Within ωB97M-V//r2SCAN+rVV10, the reaction Cl* + AsH3 → AsH2* + HCl on Si(100)-(2×1) with Cl-Si-Si-Cl surface dimers (one Cl per dimer atom) (supercell area of 1.18 nm²) (remark: r2SCAN+rVV10 missed its lab check on barriers) is found to have an activation energy from the adsorbed state of 1.23 eV and an apparent barrier (transition state vs. separated reactants) of 1.06 eV.

Within a mean-field microkinetic model on optB88-vdW//rev-vdW-DF2 (worse than guessing on published processes), the RuCp(CO)2Et/purge/O3/purge/H2/purge sequence for thermal ALD of Ru on Ru(0001) (doses: 10 Pa for 2 s then 100 Pa for 10 s then 100 Pa for 10 s, with 5 s purges) (remark: this model missed its lab check; the model has no sink for the precursor's carbon, so any that stays limits growth; self-limited growth) is found to have a net growth per cycle (GPC) of Ru at 300 °C of 2.9 atoms/nm² and a net growth per cycle (GPC) of Ru at 400 °C of 2.9 atoms/nm².

oxygen vacancy in amorphous In–Ga–O (In:Ga = 2:1) (sample #6, 180 atoms) was studied in HISS + transition-state theory with r2SCAN prefactors (remark: a learned potential made the glass; not checked against measurements; the highest saddle's energy is only estimated; corrected for the glass's own relaxation), where its Ea from an Arrhenius fit of the defect diffusivity over 100–400 °C, charge state +2 equals 1.78 eV and its log10 of the diffusion pre-exponential factor D0 in cm²/s, charge state +2, 100 to 400 °C equals -0.7.

Within HSE06 (partly with r2SCAN force constants) + T-matrix, C-site Cl in 4H-carborundum (4H, hexagonal C site, charge state +3) (remark: not checked against measurements; the defect's scattering is probably a little low; a weak resonance can come from the cell's size; from a small supercell, whose images affect the defect strongly) is found to have a resonance frequency for phonon scattering of 6.6 THz.

Within LDA, perovskite SrTiO3 with 1 Zr for Ti in 4 formula units ((001) film clamped to the lattice of SrMoO3, space group P1, pseudocubic axes a ≤ b) (remark: the same calculation in PBEsol on the r2SCAN+rVV10 structure missed its lab check; for one orientation of the dopants) is found to have a high-frequency dielectric constant along a of 5.60, a high-frequency dielectric constant along b of 5.62 and a cc component of the high-frequency dielectric tensor ε∞ of 5.58.

the product complex of the gas-phase abstraction MoOF4 + SiCl3 → MoOF3 + SiCl3F (doublet) was studied in PW6B95-D3(BJ)//ωB97X-D3(BJ) (remark: not checked against measurements), where its H_rel (298 K, separated reactants as zero) equals -251.9 kJ mol⁻¹.

Within ωB97X-D3(BJ), gaseous GaF2I (name: difluoroiodogallium) is found to have a vibrational zero-point energy of 0.135 eV.

Within HSE06 on r2SCAN geometries, an O atom (bonded to 1 Ga and 2 Zn; 2.84 Å from the defect) at an O vacancy holding one H (charge -1; as H on metal; the missing O was bonded to 2 Ga and 1 Zn; nearest metals Ga at 2.0 Å, Ga at 2.2 Å, In at 2.6 Å, Zn at 2.6 Å and Ga at 3.3 Å) in underdense amorphous InGaZnO4 of density 5.24 g/cm³ (remark: such values missed their lab check; a learned potential made the glass; it may ionize in a larger cell; metals trap two of the electrons, and in HSE06 such forms are almost never as stable as charge +1) is found to have a ¹⁷O quadrupolar coupling constant C_Q of 5.12 MHz.

Within r2SCAN-D4/SMD//B3LYP-D4, the aqueous cleavage of the Si-O bond of SiF3-OSi(NH2)3 (a cluster model of silicon oxynitride) by acid hydrolysis with H3O⁺ (3 further explicit waters, etchant at 1 mol/L, associative path) (remark: this method missed its lab check) is found to have a Δ‡G at 25 °C (greatest increase from the reactants or any preceding local minimum) of 31.8 kJ mol⁻¹ and a common logarithm of the transition-state theory (TST) rate per bond per second in 1 molar etchant at 25 °C of 7.2.

one W atom on free-standing monolayer 1H-MoS2 with O in place of one S of the upper face (where it lands from above) was studied in r2SCAN+rVV10 (remark: this method missed its lab check; the atom pulls one of the sheet's from its place), where its z − z_mid, with z_mid the mid-plane of the sheet equals 2.21 Å.

Within a collision-limit estimate on r2SCAN-D4//PBE0-D3(BJ), the gas-phase reaction Sr(thd)2 → Sr(thd) + thd (thd: 2,2,6,6-tetramethyl-3,5-heptanedionato) (remark: not checked against measurements) is found to have a log10 of an upper bound on the high-pressure rate constant in s⁻¹ at 200 °C of -32.0, a log10 of an upper bound on the high-pressure rate constant in s⁻¹ at 300 °C of -22.6 and a log10 of an upper bound on the high-pressure rate constant in s⁻¹ at 400 °C of -16.0.

Within HSE06-D3(BJ)//r2SCAN+rVV10 with a CCSD(T) cluster correction, the etch step (*O)SiF3 + HBr(g) → *OH + SiBrF3(g) (HBr breaking the last Si-O back bond; once the site has reacted with 2 HF) on OH-functionalized amorphous SiO2 at 4.1 OH/nm² (at the Si atom initially coordinated to three F at 1.56, 1.57 and 1.57 Å and one O at 1.60 Å, breaking the 1.60 Å bond, 1.45 nm² supercell) (remark: not checked against measurements; one patch of a glass that a learned potential made; one site of one small amorphous model; the surface is metastable, as it has a lower form) is found to have an adsorption energy ΔE_ads of the unreacted species (more negative = more strongly bound) of -0.39 eV, a net energy change from isolated reactants to isolated products of 0.66 eV and an energy of reaction from infinitely separated reactants to surface-bound products prior to desorption of 0.24 eV.

interstitial hydrogen in amorphous indium gallium zinc oxide (In:Ga:Zn = 2:1:1) (q = +1, hydroxyl, d(O–Zn) = 2.06 Å, d(O–Ga) = 2.08 Å, d(O–In) = 2.12 Å, d(H···O) = 1.73 Å to the next O) was studied in r2SCAN (remark: a learned potential made the glass; this method's wavenumbers just missed their lab check), where its ν_O-H (harmonic) equals 3089 cm-1, its length of the O–H bond equals 0.997 Å and its Bader charge on H equals 0.62 e.

Within r2SCAN with semicore states, an O atom (bonded to 3 In and 1 Zn at 1.92 to 2.31 Å) in amorphous InZnO_x (In/Zn = 5/1) (quenched, defect-free, sample ID 2) (remark: such values missed their lab check; a learned potential made the glass) is found to have a ¹⁷O quadrupolar coupling constant C_Q of -2.38 MHz.

A freestanding (10-10) thin film (t = 1.78 nm) of tantalum mononitride (TaN) (P-6m2) (14-atomic-layer slab, asymmetrically terminated, topmost layer Ta) was studied in r2SCAN, where its density of states at the Fermi level equals 0.259 states/(eV atom).

the Cl-for-Ru substitution at the coincidence-type interphase boundary between (110)-oriented RuAl and (0001)-oriented Ti (1 solute per 1.26 nm², 10:18 surface unit cell match, twist angle 5.3°, Ti strain -2.2% and -4.2%) was studied in r2SCAN (remark: not checked against measurements; an idealized interface, with no sites tried inside the Ti; a lower structure may exist; a lower, rearranged form isn't counted; the conductor would break within itself first), where its energy to move a solute from a substitutional site in bulk RuAl to the RuAl fracture surface (negative if bound) equals -4.69 eV.